crystal & space group & case & method & remark & volume change per Be atom (from the pure host) [Å³] \\
\hline
GaAs & F-43m & ordered alloy with Be on 1 of 8 Ga sites, neutral Ga7BeAs8 cell of symmetry F-43m & r2SCAN meta-GGA & good to about 1 Å³ & -12.6 \\